Simulation summary

| crystal | space group | case | measured | method | result |
|---|---|---|---|---|---|
| NaMnAs | P4/nmm | Zn substituting for Mn, 1 in 8 | - | DFT (PBE) | unit-cell parameter a 4.122 Å; unit-cell edge length c 7.106 Å; mean dopant–neighbour distance over the 4 closest atoms 2.585 Å; ΔV/V (per-atom volumes) 0.693 % |
| ferric oxide | R-3c | - | - | DFT (PBEsol) | unit-cell parameter a 4.698 Å; unit-cell edge length c 13.19 Å |
| lithium chloride | Immm | +1.5% biaxial strain in the (110) plane | - | DFT (PBEsol) | unit-cell parameter a 3.554 Å; b-axis length 3.632 Å; unit-cell edge length c 5.137 Å |
| K5Sr2As3 | Fmmm | Sn_As (12-fold site), 1 of 9 replaced | - | DFT (PBE) | unit-cell parameter a 7.757 Å; b-axis length 7.762 Å; unit-cell edge length c 25.30 Å; mean dopant–neighbour distance over the 12 closest atoms 3.823 Å; ΔV/V (per-atom volumes) 3.227 % |
| La2TaNbO8 | C2 | - | - | DFT (r2SCAN) | unit-cell parameter a 7.283 Å; b-axis length 11.49 Å; unit-cell edge length c 5.175 Å; mass density 6.794 g/cm^3; avg. NN distance rNN 1.982 Å; average nearest-neighbor distance around La (CN = 8) 2.507 Å |
| Li4Mg3Cd | R-3m | Au_Mg (14-fold site), 16.7% Au doping | - | DFT (LDA) | unit-cell parameter a 4.577 Å; unit-cell edge length c 22.54 Å; mean dopant–neighbour distance over the 14 closest atoms 2.938 Å; ΔV/V (per-atom volumes) -4.960 % |
| sodium molybdate | I4_1/amd | Li_Na, 1 of 8 replaced | - | DFT (r2SCAN) | unit-cell parameter a 6.354 Å; unit-cell edge length c 8.968 Å; mean dopant–neighbour distance over the 6 closest atoms 2.265 Å; ΔV/V (per-atom volumes) -2.418 % |
| Ti3Ta2Si3 | Ama2 | - | - | DFT (r2SCAN) | unit-cell parameter a 5.161 Å; b-axis length 7.482 Å; unit-cell edge length c 12.95 Å |
| Ti3AlC2 | P63/mmc | Mo substituting for Ti (3-fold site), 16.7% Mo | - | DFT (PBEsol) | unit-cell parameter a 3.040 Å; unit-cell edge length c 18.44 Å; mean dopant–neighbour distance over the 3 closest atoms 2.089 Å; ΔV/V (per-atom volumes) -1.177 % |
| cobalt | - | (111)-oriented slab, roughly 10 angstroms thick | - | DFT (PBEsol) | unit-cell parameter a 2.448 Å; avg. NN distance rNN 2.413 Å; thickness between the outermost atoms 7.933 Å |
| Cd2SSe | P4/mmm | As substituting for S, 25% As | - | DFT (PBEsol) | unit-cell parameter a 3.929 Å; unit-cell edge length c 5.532 Å; mean dopant–neighbour distance over the 6 closest atoms 2.793 Å; ΔV/V (per-atom volumes) 1.267 % |
| Sc2Ge2S5 | - | sheet | - | DFT (PBE) | unit-cell parameter a 3.788 Å; thickness between the outermost atoms 12.18 Å |
| In2GaAlAs4 | R3m | Si_Ga, 1 of 4 replaced | - | DFT (PBEsol) | unit-cell parameter a 4.169 Å; unit-cell edge length c 40.74 Å; mean dopant–neighbour distance over the 4 closest atoms 2.450 Å; ΔV/V (per-atom volumes) 0.214 % |
| BiSbTe3 | P2_1/m | - | - | PBE+D3(BJ) | unit-cell parameter a 7.496 Å; b-axis length 4.321 Å; unit-cell edge length c 10.46 Å; mass density 7.191 g/cm^3; avg. NN distance rNN 3.028 Å; ∠(a, c) of the conventional cell 103.4 degrees |
| Mg2C2O3Se3 | C2 | P_O (3-fold site), 1 of 9 replaced | - | DFT (PBE) | unit-cell parameter a 8.818 Å; b-axis length 7.709 Å; unit-cell edge length c 6.407 Å; average nearest-neighbor distance at the doped site 1.696 Å; ΔV/V (per-atom volumes) 5.420 % |
| AgAl | P3m1 | Zn_Al (site 3 of 4), 6.25% Zn doping | - | DFT (PBEsol) | unit-cell parameter a 2.889 Å; unit-cell edge length c 18.06 Å; mean dopant–neighbour distance over the 12 closest atoms 2.856 Å; ΔV/V (per-atom volumes) -0.199 % |
| Ga3Al3P4As2 | Pmm2 | Sb_As (site 2 of 2), 1 of 4 replaced | - | DFT (PBE) | unit-cell parameter a 3.977 Å; b-axis length 3.978 Å; unit-cell edge length c 16.86 Å; mean dopant–neighbour distance over the 4 closest atoms 2.598 Å; ΔV/V (per-atom volumes) 2.147 % |
| In3P2As | P3m1 | - | - | DFT (LDA) | unit-cell parameter a 4.166 Å; unit-cell edge length c 10.21 Å |
| NaGe2N3 | Cmc2_1 | O_N (4-fold site), 1 of 18 replaced | - | DFT (PBE) | unit-cell parameter a 10.01 Å; b-axis length 5.881 Å; unit-cell edge length c 5.227 Å; mean dopant–neighbour distance over the 2 closest atoms 1.895 Å; ΔV/V (per-atom volumes) 1.731 % |
| B20 RhSn | - | - | a = 5.12 Å (FeSi type (B20)) | DFT (LDA) | unit-cell parameter a 5.094 Å; mass density 11.13 g/cm^3; avg. NN distance rNN 2.666 Å; minimum interatomic distance 2.666 Å |
| CoPdNiSi6 | P3m1 | Pt_Ni, 1 of 4 replaced | - | DFT (r2SCAN) | unit-cell parameter a 3.848 Å; unit-cell edge length c 9.769 Å; mean dopant–neighbour distance over the 8 closest atoms 2.472 Å; ΔV/V (per-atom volumes) 1.838 % |
| ZrTi2Cr2N5 | R3m | C_N (next to 3 Ti and 3 Zr), 20% C doping | - | DFT (PBEsol) | unit-cell parameter a 3.036 Å; unit-cell edge length c 36.14 Å; mean dopant–neighbour distance over the 6 closest atoms 2.180 Å; ΔV/V (per-atom volumes) 1.603 % |
| Ti2CrN3 | Immm | Bi_Ti, 25% Bi doping | - | DFT (PBEsol) | unit-cell parameter a 3.085 Å; b-axis length 4.345 Å; unit-cell edge length c 9.194 Å; mean dopant–neighbour distance over the 6 closest atoms 2.336 Å; ΔV/V (per-atom volumes) 14.19 % |
| W4S3Se5 | P3m1 | - | - | r2SCAN+D3(BJ) | unit-cell parameter a 3.248 Å; unit-cell edge length c 25.66 Å |
| Ga3AlAs4 | Cm | Cd_Al (site 1 of 2), 1 of 4 replaced | - | DFT (PBEsol) | unit-cell parameter a 13.28 Å; b-axis length 7.997 Å; unit-cell edge length c 9.652 Å; mean dopant–neighbour distance over the 4 closest atoms 2.576 Å; ΔV/V (per-atom volumes) 0.978 % |
| MgZn3O4 | Amm2 | - | - | DFT (PBEsol) | unit-cell parameter a 3.236 Å; b-axis length 6.451 Å; unit-cell edge length c 9.079 Å |
| β-yttrium disilicate | C2/m | Ga_Si, 25% Ga doping | - | DFT (PBE) | unit-cell parameter a 6.900 Å; b-axis length 9.218 Å; unit-cell edge length c 4.899 Å; mean dopant–neighbour distance over the 4 closest atoms 1.841 Å; ΔV/V (per-atom volumes) 3.720 % |
| Hf3Se4Te2 | P-3m1 | Br_Te, 1 of 8 replaced | - | PBE+D3(BJ) | unit-cell parameter a 3.748 Å; unit-cell edge length c 18.82 Å; mean dopant–neighbour distance over the 3 closest atoms 2.753 Å; ΔV/V (per-atom volumes) -0.565 % |
| Mg3Zn2HgO6 | C2 | F_O (site 2 of 3), 1 of 18 replaced | - | DFT (PBEsol) | unit-cell parameter a 10.30 Å; b-axis length 4.724 Å; unit-cell edge length c 6.584 Å; mean dopant–neighbour distance over the 3 closest atoms 2.082 Å; ΔV/V (per-atom volumes) 1.290 % |
| Ge3Si3N8 | P-6 | - | - | DFT (PBEsol) | unit-cell parameter a 7.836 Å; unit-cell edge length c 2.995 Å |
| ScTaO4 | Pc | - | - | DFT (PBEsol) | unit-cell parameter a 5.011 Å; b-axis length 5.073 Å; unit-cell edge length c 5.141 Å; mass density 7.463 g/cm^3; avg. NN distance rNN 1.998 Å; ∠(a, c) of the conventional cell 99.27 degrees |
| Sn2Si3Ge5 | I-4m2 | - | - | DFT (PBEsol) | unit-cell parameter a 4.078 Å; unit-cell edge length c 28.89 Å |